DFT results

Task: estimate the r2SCAN meta-GGA result for Dy2AuZn16 (R3m, rhombohedral) (remark: 4f moments left out).
Answer: net magnetization 0.00 μ_B/atom

Task: estimate the r2SCAN+rVV10 result for SrPdIn (Pnma, orthorhombic).
Answer: net magnetization 0.00 μ_B/atom

Task: estimate the r2SCANh result for Ag16Cu8P7NS32 (I-4).
Answer: net magnetization 0.00 μ_B/atom

Task: estimate the HSE06 hybrid DFT result for La2W3O12 (Pbcn, orthorhombic).
Answer: net magnetization 0.00 μ_B/atom